First-principles data

With HSE06+D3(BJ), we obtain for an atomically thin sheet of In2Te3 in P1 (3L) a theoretical band gap of 0.42 eV. Measurements on bulk In2Te3 (high-temperature, sphalerite, F-43m) find a band gap of 1.04 eV (298 K). Calculations on the (11-20) face of HgZn2S2Se in P3m1 (7.9-Å-thick slab) with SCAN+rVV10 yield a theoretical lowest direct bandgap of 1.756 eV. Calculations on zircon-type PrCrO4 with PBEsol+SOC yield a D(E) averaged from about 0.4 eV below to about 0.4 eV above E_F of 1.201 states/eV per atom, a maximum spin magnetic moment on a single atom of 1.725 μ_B and a highest atom-resolved orbital moment m_L in absolute value of 1.622 μ_B. Calculations on Mg4SeO3 in Pm-3m with PBEsol yield a longitudinal wave speed c_L in a polycrystal of 7.605 km s⁻¹, a polycrystalline shear wave velocity of 4.601 km s⁻¹ and an elastic-constant Debye temperature T_D of 651.6 K. With PET-OMAD-S+D3(BJ) (machine-learned potential), we obtain for the neutral V_Si defect in SnGe2Si3N8 in R3m (28-atom supercell, elemental reference states) a formation energy E_f of 10.55 eV. Calculations on In2Ga2Al2P3Sb2As in P1 with PET-OMat-S (machine-learned potential) yield a longitudinal wave speed c_L in a polycrystal of 4.577 km s⁻¹, a polycrystalline shear wave velocity of 2.572 km s⁻¹ and an elastic-constant Debye temperature T_D of 287.7 K. Calculations on ScClI2 in C2/m with GLLB-SC yield a hole conductivity effective mass (directional harmonic mean) of 0.886 m₀. With PET-OMat-S (machine-learned potential), we obtain for Ta11NbSe48I4 in P2 a bulk elastic modulus of 14 GPa.